DFT results

Crystal	Space group	System	Theory	Remark	Result	experiment
Cu$_{7}$Ag$_{3}$	P4/mmm	-	r2SCAN meta-GGA	-	magnetic moment 0.00 μB/atom	-
SrAg$_{2}$SnS$_{4}$	I222	(010) surface plane	r2SCAN meta-GGA	-	surface energy 0.24 J/m2	-
ScNbGe	I4/mmm	(001) surface plane	r2SCAN meta-GGA	on (001), next to Sc	energy of H2's fragments side by side in r2SCAN -0.04 eV	-
Ni3Cu7	C2/m	-	r2SCAN+rVV10	65% if the elements aren't told apart	share of the equilibrium shape on its main form of face 33 %	-
Na$_{2}$BaGeO$_{4}$	P2$_{1}$3	(111) surface plane	r2SCAN meta-GGA	-	surface energy 0.29 J/m2	-
MnFe$_{3}$Co$_{4}$	Im$\bar{3}$m	-	r2SCAN meta-GGA	-	formation energy -0.23 eV/atom	-
Ce$_{2}$Zn	C2/c	-	r2SCAN meta-GGA	-	magnetic moment 0.53 μB/atom	-
Ba4Hf3O10	I4/mmm	neutral O vacancy, O-rich	r2SCAN meta-GGA	-	formation energy 6.75 eV	-
MnFe$_{14}$Ga	Cmmm	-	r2SCAN meta-GGA	-	volume 12.0 Å³/atom	-
tetragonal SrBi$_{2}$Ta$_{2}$O$_{9}$	-	-	r2SCAN meta-GGA	-	calculated least direct gap 3.19 eV	SrBi2Ta2O9 (Cmc21): band gap 3.94 eV (photoconductivity)
BaLaAlO4	P212121	-	HSE06 hybrid DFT	-	calculated band gap 6.07 eV	-
CaPd$_{2}$Ag	I4/mmm	-	r2SCAN meta-GGA	-	formation energy -0.47 eV/atom	-
FeVAs2	Pbcn	without spin polarization	r2SCAN meta-GGA	-	volume 14.2 Å³/atom	-
NdBiOS$_{2}$	P4/nmm	-	vdW-DF3-opt2	-	volume 22.2 Å³/atom	-
LiEr3Ir2	P4/mmm	-	r2SCAN meta-GGA	with most of the surface rearranged	mean surface energy of the equilibrium shape 0.91 J/m²; share of the equilibrium shape on its main form of face 39 %; flatness of the equilibrium shape 1.77; elongation of the equilibrium shape 1; sphericity of the equilibrium shape 0.89; formation energy of a 5 nm particle -0.535 eV per atom	-
ZnZr6N4	Cmcm	-	r2SCAN meta-GGA	-	formation energy -1.51 eV/atom	-